Fe3O4 in Imma, (011) surface, ending in Fe over Fe and 4 O by DFT-r2SCAN => work function Φ 3.57 eV [experiment: Fe3O4 (magnetite, Fd-3m): work function 5.2 eV (approximate value)]
Au5Sn in R32, (11-20) surface, ending in Au2Sn over 3 Au by DFT-r2SCAN => work function Φ 4.80 eV